Crystal & System & Theory & Remark & Result \\
\hline
single W adatom on free-standing pristine monolayer 1H-MoS$_2$ under 4% biaxial tensile strain & saddle-point geometry for through-sheet diffusion & r2SCAN+rVV10 & - & distance from the sheet's mid-plane 1.50 Å; Bader charge of W 1.00 e; Hirshfeld moment of W 0.00 μB; net spin moment 0 μB; shortest W-S distance 2.29 Å; shortest W-Mo distance 2.37 Å \\
isolated Nb atom on suspended single-layer h-BN with a V_B defect whose 3 nearest-neighbour atoms are replaced by O & most stable binding configuration & r2SCAN+rVV10 & - & distance from the sheet's mid-plane 1.09 Å; Bader charge of Nb 1.28 e; Hirshfeld moment of Nb 0.75 μB; net spin moment 1 μB; shortest Nb-O distance 1.83 Å; shortest Nb-B distance 2.18 Å \\
one Ag atom on an ideal, vacancy-free GaS ML membrane (freestanding) & saddle-point geometry for through-sheet diffusion & r2SCAN+rVV10 & - & distance from the sheet's mid-plane 1.66 Å; Bader charge of Ag 0.24 e; Hirshfeld moment of Ag 0.06 μB; net spin moment 1 μB; shortest Ag-S distance 2.33 Å; shortest Ag-Ga distance 2.41 Å \\
Na on free-standing 1L h-BN with a single-ring hexavacancy & adatom at its binding site & r2SCAN+rVV10 & this method missed its lab check & distance from the sheet's mid-plane 0.00 Å \\
single V adatom on freestanding single-layer h-BN with an N-centred tetravacancy (central N and its three neighbours removed) & adatom at its binding site & r2SCAN+rVV10 & this method missed its lab check & distance from the sheet's mid-plane 0.00 Å \\
one Ne atom on free-standing graphene with a six-atom hole (one ring) & translocation transition state & r2SCAN+rVV10 & - & distance from the sheet's mid-plane 0.04 Å; lateral distance from the defect's centre 0.00 Å; Bader charge of Ne -0.04 e; shortest distance from the guest Ne to the sheet's C 2.93 Å; widening of the opening (mean in-plane move of the nearest atoms away from the guest) 0.01 Å; largest displacement of an atom of the sheet 0.01 Å \\
one Ag atom on free-standing graphene with a 21.8° tilt boundary of pentagons and heptagons & at the transition state for passing through & r2SCAN+rVV10 & - & distance from the sheet's mid-plane 0.25 Å; Bader charge of Ag 0.63 e; Hirshfeld moment of Ag 0.07 μB; net spin moment 1 μB; shortest Ag-C distance 1.96 Å; deformation energy of the sheet 11.42 eV \\
single Fe adatom on a free-standing pristine 1T-HfS$_2$ monolayer & adatom at its binding site & r2SCAN+rVV10 & this method missed its lab check & distance from the sheet's mid-plane 1.99 Å \\